We ran r2SCAN on r2SCAN+rVV10 geometries on a Br atom (in Br2HHfO; bonded to Hf, and to Hf of the surface) of the adsorbed product of the step O-HfBr3* + H2O → O-HfBr2(OH)* + HBr (earlier: HfBr4 binds at O-H and loses Br as HBr) on hydroxylated monoclinic HfO2(-111), with 2.3 terminal OH and 2.3 bridging OH per nm² (coverage 0.76 per nm²) (remark: the product may have lower forms) and found that its initial-state Bader charge of Br (no core hole) is -0.69 e, its Bader charge of Br with the core hole (hole charge included) is 0.05 e and its adsorbate Bader electron gain in the core-hole state (overstates charge transfer) is 0.22.
When a Br atom (bonded to H, and to Ga of the surface) of intact adsorbed HBr on bare GaN(10-10) surface (coverage 1.01 per nm²) is calculated with r2SCAN on r2SCAN+rVV10 geometries (remark: at best metastable, as a reacted form is lower), the initial-state Bader charge of Br (no core hole) is -0.08 e, the Bader charge of Br with the core hole (hole charge included) is 0.38 e and the adsorbate Bader electron gain in the core-hole state (overstates charge transfer) is 0.29.
We ran r2SCAN on r2SCAN+rVV10 geometries on a Br atom (bonded to 3 Cu of the surface; one of 3 alike) of reacted SbBr3 (split into Sb (on Cu) and 3 × Br (on Cu)) on pristine Cu(111) (coverage 1.14 per nm²) (remark: other products may be lower) and found that its initial-state Bader charge of Br (no core hole) is -0.44 e, its Bader charge of Br with the core hole (hole charge included) is 0.03 e and its adsorbate Bader electron gain in the core-hole state (overstates charge transfer) is 0.66.